Computed values

| Crystal | Symmetry | Case | Method | Remark | Quadrupole coupling eQVzz/h of ⁵⁹Co [MHz] |
|---|---|---|---|---|---|
| monoclinic HfO2 | P21/c | interstitial Co, charge +2, spin 1/2, about Ci symmetry, nucleus: Co with 4 O at 1.87 to 1.89 Å and 2 Hf at 2.53 Å, part of the defect and with the most spin | r²SCAN on HSE06 geometries | not checked against measurements | 75.1 |
| hexagonal GaN | - | interstitial Co (Co(i)), charge +2, spin 3/2, about C3v symmetry, nucleus: Co with 3 N at 2.04 Å and 6 Ga at 2.32 to 2.58 Å, part of the defect and with the most spin | r²SCAN on HSE06 geometries | not checked against measurements | 94.6 |
| wurtzite ZnO | P6_3mc | Co incorporated on the Zn sublattice (CoZn), charge +1, spin 2, about Cs symmetry, nucleus: Co with 4 O at 1.86 to 1.89 Å, part of the defect and with the most spin | PBEsol on HSE06 geometries | not checked against measurements; not a gapped ground state in this method | 36.6 |